formula  symmetry  case  theory  valence band maximum below the vacuum level [eV]
rhombohedral InNPSc  R3m, rhombohedral  (11-20) surface, 7.5 Å thick layer  GGA-PBEsol  5.0